Calculations on the (001) surface of Rh4Ni (Immm, orthorhombic) (slab thickness = 13.2 Å) with hybrid DFT (HSE06) (remark: doubtful: it includes the strain energy of another functional's geometry) yield a surface energy σ of 2.68 J/m^2.
Calculations on Ti substituting for Y in YAlO3 (R-3c) (1 in 8) with DFT (r2SCAN) yield a total spin moment per cell of 1 Bohr magnetons and a max. atomic spin moment ms of 0.907 Bohr magnetons.
Calculations on the neutral yttrium vacancy (VY) in Mg3Y3PtCuAl (P3, trigonal) (supercell size: 27 atoms, reference: pure elements) with DFT (r2SCAN) yield an E_f of 3.03 eV.
With r²SCAN-L, we obtain for a neutral manganese antisite on the nickel site (MnNi) in Ca3MnNiO6 (R-3c, rhombohedral) (supercell size: 44 atoms, reference: pure elements) (remark: not the ground state; doubtful: it includes the strain energy of another functional's geometry) an E_f of -1.33 eV.
With MACE-MPA-0 (machine-learned potential), we obtain for BiTeS2O (P4/nmm) a Hill-averaged shear modulus GH of 18.18 GPa, a VRH Young's modulus of 48.84 GPa, an elastic tensor component C11 of 114.1 GPa, an elastic tensor component C12 of 74.62 GPa, an elastic tensor component C13 of 35.02 GPa and an elastic tensor component C33 of 42.08 GPa.
Calculations on the (110) surface of ZrTa2Nb3 (P4/mmm, tetragonal) (slab thickness = 4.7 Å) with HSEsol yield a computed energy band gap of 0.00 eV.
Calculations on substitutional niobium on the titanium site (NbTi) in TiSnS2Se2 (P-3m1, trigonal) (1-in-4 replacement) with SCAN (remark: doubtful) yield a total spin moment per cell of 1 Bohr magnetons and a max. atomic spin moment ms of 0.474 Bohr magnetons.
With DFT (LDA), we obtain for CaMg3CuSe5 (Imm2) a computed energy band gap of 0.00 eV.
With DFT (r2SCAN), we obtain for Ga2PSb (Pmc2_1, orthorhombic) a formation energy from the elements of -0.31 eV atom⁻¹.
Calculations on Mg3Au12In (P4/mmm) with DFT-PBEsol yield a N(E) within ~0.4 eV of EF of 0.327 states/eV per atom.
With hybrid DFT (HSE06), we obtain for substitutional germanium on the tantalum site (GeTa) in γ-Ba4Ta2O9 (P6_3/m, hexagonal) (1-in-4 replacement) (remark: doubtful: it includes the strain energy of another functional's geometry) a substitution energy of 7.79 eV.
With HSE12, we obtain for Cs2NiPo2 (Immm) an electron effective mass of 0.58 m₀.
With rVV10, we obtain for HfVS2Se2 (C2/m) (remark: without LO-TO splitting) a highest optical phonon frequency at Γ of 320 cm^-1.
Calculations on substitutional hafnium on the vanadium site (Hf_V) in MnBiVO5 (P1, triclinic) (1-in-4 replacement) with DFT-PBEsol yield a total spin moment per cell of 1 Bohr magnetons and a max. atomic spin moment ms of 3.985 Bohr magnetons.
Calculations on a neutral Bi vacancy in CsBiO2 (C2/c) (32-atom cell) with DFT (LDA) yield a total spin moment per cell of 1 Bohr magnetons and a max. atomic spin moment ms of 0.271 Bohr magnetons.
Calculations on ScAg3As2O8 (C2/m, monoclinic) with WC (remark: doubtful: it includes the strain energy of another functional's geometry) yield a formation energy from the elements of -1.23 eV atom⁻¹.
Calculations on Sr3Cu2O5 (Immm) with r²SCAN+D4 yield a N(E) within ~0.4 eV of EF of 0.190 states/eV per atom.
Calculations on P substituting for Te in CuCo2Te4 (I41/amd) (1 in 16) with MACE-MPA-0 (machine-learned potential) yield a substitution energy of 0.33 eV.
Calculations on substitutional silver on the rhodium site (AgRh) in ScHfIrRh (F-43m, cubic) (1-in-8 replacement) with DFT (r2SCAN) yield a N(E) within ~0.4 eV of EF of 0.574 states/eV per atom.
Calculations on the neutral silicon vacancy (VSi) (site 3 of 7) in Sn3Ge2Si7 (Cm, monoclinic) (supercell size: 36 atoms, reference: pure elements) with AM05 (remark: doubtful: it includes the strain energy of another functional's geometry) yield an E_f of 0.16 eV.
With HISS, we obtain for the neutral oxygen vacancy (VO) (next to 1 Bi) in Gd6BiO12 (R-3, rhombohedral) (38-atom simulation cell) a total spin moment per cell of 84 Bohr magnetons and a max. atomic spin moment ms of 6.927 Bohr magnetons.
Calculations on the (110) surface of BaAg2SiSe2Te2 (Fmm2, orthorhombic) (slab thickness = 10.9 Å) with DFT (r2SCAN) yield an ionization energy of 5.13 eV.
Calculations on Ni substituting for Cu in CuPSe (Pnma) (1 in 8) with r²SCAN-L (remark: doubtful: it includes the strain energy of another functional's geometry) yield a substitution energy of 0.17 eV.
Calculations on Pb7S3Se2Te2 (P1, triclinic) with DFT (r2SCAN) yield a computed largest spacing between adjacent energy levels near the Fermi level of 0.840 eV and a computed occupied-unoccupied gap of 0.840 eV.
With DFT-PBEsol, we obtain for the (10-10) surface of PtNi3 (R-3m, rhombohedral) (slab thickness = 4.5 Å) a N(E) within ~0.2 eV of EF of 1.859 states/eV per atom, a degree of spin polarisation around EF of -71.90 % and a max. atomic spin moment ms of 0.867 Bohr magnetons.
With DFT (r2SCAN), we obtain for substitutional nickel on the scandium site (NiSc) in thortveitite (Sc2Si2O7) (C2/m, monoclinic) (1-in-6 replacement) a total spin moment per cell of 3.001 Bohr magnetons and a max. atomic spin moment ms of 2.019 Bohr magnetons.
With SCAN+rVV10, we obtain for the neutral oxygen vacancy (VO) (next to 1 Ti) in tetragonal perovskite BaTiO3 (30-atom simulation cell) a max. atomic spin moment ms of 0.245 Bohr magnetons.
Calculations on the (11-20) surface of YScCTe (P6_3mc, hexagonal) (slab thickness = 9.2 Å) with GAM (remark: doubtful: it includes the strain energy of another functional's geometry) yield a surface energy σ of 0.75 J/m^2.
Calculations on substitutional strontium on the cesium site (SrCs) in Cs2RuCl6 (Fm-3m, cubic) (1-in-8 replacement) with DFT-PBEsol yield a computed largest spacing between adjacent energy levels near the Fermi level of 1.181 eV and a computed occupied-unoccupied gap of 0.000 eV.
With r²SCAN+D3(BJ), we obtain for TiPtTe4 (P-3m1, trigonal) an a-axis length of 3.931 angstrom and a unit-cell edge length c of 11.88 angstrom.
With BEEF-vdW, we obtain for a (001) film of Ta4NbC5 (about 9 Å thick, with Ti for the outermost Ta) a computed energy band gap of 0.00 eV.
Calculations on the (110) surface of HfFePtAl (F-43m, cubic) (slab thickness = 8.7 Å) with DFT-PBEsol yield a surface energy σ of 1.99 J/m^2.